Simulation summary

Mo3VS3Se5 [No. 156], Sb dopant on a Se site (site 4 of 5), 1 out of 15; PBEsol+DMFT; maximum dynamically screened moment of a d shell in the paramagnetic state: 0.546 μ_B; highest instantaneous on-site magnetic moment of the d electrons: 1.834 μ_B
1T-VS2; PBEsol+DMFT; maximum dynamically screened moment of a d shell in the paramagnetic state: 0.456 μ_B; highest instantaneous on-site magnetic moment of the d electrons: 1.837 μ_B
FePdSb4 [P21/c], (010) surface, 6.4 Å film; PBEsol+DMFT; maximum dynamically screened moment of a d shell in the paramagnetic state: 0.703 μ_B; highest instantaneous on-site magnetic moment of the d electrons: 1.794 μ_B; quasiparticle mass enhancement factor m*/m_b: 1.596
(100) LaNbMnGe2 surface [No. 119], 4.0-Å-thick slab; PBEsol+DMFT; maximum dynamically screened moment of a d shell in the paramagnetic state: 2.049 μ_B; highest instantaneous on-site magnetic moment of the d electrons: 2.760 μ_B
Fe5Al8 [No. 217], Ru dopant on a Fe site (13-fold site), 1 out of 10; PBEsol+DMFT; maximum dynamically screened moment of a d shell in the paramagnetic state: 1.774 μ_B; highest instantaneous on-site magnetic moment of the d electrons: 2.256 μ_B
ilmenite-type CaSnO3, Mo dopant on a Ca site, 1 out of 8; PBEsol+DMFT; maximum dynamically screened moment of a d shell in the paramagnetic state: 2.800 μ_B; highest instantaneous on-site magnetic moment of the d electrons: 2.945 μ_B
Ru2ZnAl3 [No. 123], Li dopant on a Zn site, 1 out of 4; PBEsol+DMFT; maximum dynamically screened moment of a d shell in the paramagnetic state: 0.055 μ_B; highest instantaneous on-site magnetic moment of the d electrons: 1.362 μ_B
Pt4NiGa [Cmmm], (010) surface, 11.1 Å film; PBEsol+DMFT; maximum dynamically screened moment of a d shell in the paramagnetic state: 0.447 μ_B; highest instantaneous on-site magnetic moment of the d electrons: 1.076 μ_B; quasiparticle mass enhancement factor m*/m_b: 1.441
(100) VCoPtPd surface [No. 119], 3.7-Å-thick slab; PBEsol+DMFT; maximum dynamically screened moment of a d shell in the paramagnetic state: 0.557 μ_B; highest instantaneous on-site magnetic moment of the d electrons: 2.004 μ_B; quasiparticle mass enhancement factor m*/m_b: 1.565
LaCoC [P21/c]; PBEsol+DMFT; maximum dynamically screened moment of a d shell in the paramagnetic state: 0.119 μ_B; highest instantaneous on-site magnetic moment of the d electrons: 1.455 μ_B; quasiparticle mass enhancement factor m*/m_b: 1.180
WPt2Ni, (100) film, about 10 Å thick ({110} on the underlying tetragonal axes), with Pd for the outermost Ni; PBEsol+DMFT; maximum dynamically screened moment of a d shell in the paramagnetic state: 0.065 μ_B; highest instantaneous on-site magnetic moment of the d electrons: 1.022 μ_B; quasiparticle mass enhancement factor m*/m_b: 1.071
NbAl2W12 [No. 87]; PBEsol+DMFT; maximum dynamically screened moment of a d shell in the paramagnetic state: 0.098 μ_B; highest instantaneous on-site magnetic moment of the d electrons: 1.692 μ_B; quasiparticle mass enhancement factor m*/m_b: 1.005